formula & system & method & remark & isotropic ¹³⁹La hyperfine coupling a [MHz] & axial ¹³⁹La hyperfine coupling b (A∥ = a + 2b) [MHz] \\
\hline
hexagonal lanthanum oxide & O–Si complex (O$_\text{i}$–Si$_\text{La}$), charge +2, spin 1/2, about Cs symmetry, nucleus: La with 7 O at 2.33 to 2.69 Å, 3.55 Å from the atom with the most spin & HSE06 & the isotropic part lacks core polarization & 23.6 & 10.9 \\